DFT results

[DFT (r2SCAN)] CoGa5 (I4/mcm), neutral Co vacancy, 24-atom cell: mean radial displacement of the defect's first coordination shell (positive outward) = -0.001 Å, displacement d_max of the most displaced host atom = 0.141 Å
[DFT (r2SCAN)] rhodochrosite (MnCO3) (R-3c), neutral Mn vacancy, 40-atom simulation cell: mean radial displacement of the defect's first coordination shell (positive outward) = 0.227 Å, displacement d_max of the most displaced host atom = 0.313 Å
[hybrid DFT (HSE06)] triclinic CrVP2O8F2 (P-1), neutral P vacancy, 28-atom simulation cell: mean radial displacement of the defect's first coordination shell (positive outward) = 0.221 Å, displacement d_max of the most displaced host atom = 0.412 Å
[DFT (r2SCAN)] monoclinic KC2N2I (C2/m), neutral N vacancy, 24-atom simulation cell: mean radial displacement of the defect's first coordination shell (positive outward) = -0.462 Å, displacement d_max of the most displaced host atom = 0.752 Å
[DFT (r2SCAN)] 2H-AgNiO2 (P63/mmc), neutral O vacancy, 32-atom simulation cell: mean radial displacement of the defect's first coordination shell (positive outward) = -0.069 Å
[DFT (r2SCAN)] triclinic In2AlBSb4 (P1), neutral antisite In on the Al sublattice, 32-atom simulation cell: mean radial displacement of the defect's first coordination shell (positive outward) = 0.115 Å, displacement d_max of the most displaced host atom = 0.140 Å
[DFT (r2SCAN)] orthorhombic CaFe2Al3 (Cmcm), neutral antisite Al on the Fe sublattice, 24-atom simulation cell: mean radial displacement of the defect's first coordination shell (positive outward) = 0.065 Å, displacement d_max of the most displaced host atom = 0.118 Å
[DFT (r2SCAN)] tetragonal TaPd6Bi (P4/mmm), neutral Pd vacancy (next to 8 Pd and 4 Ta), 32-atom simulation cell: mean radial displacement of the defect's first coordination shell (positive outward) = -0.067 Å, displacement d_max of the most displaced host atom = 0.103 Å